DFT results

Cu monomer on Pd(111); PBEsol; shortest adatom–Pd bond length at the global-minimum site: 2.45 angstrom; height h at the preferred adsorption site, above the top atom of the clean surface: 1.81 angstrom; Bader charge at the most stable site: 0.24 e; magnitude of the Hirshfeld atomic spin population N↑ − N↓ of the adatom at the minimum-energy site: 0.00 μB; energy cost of moving from the fcc to the hcp hollow: 0.050 eV